At the HSE06 level, Sr3Cd2O5 (R-3m) shows a calculated minimum vertical gap between the valence and conduction bands of 3.41 eV.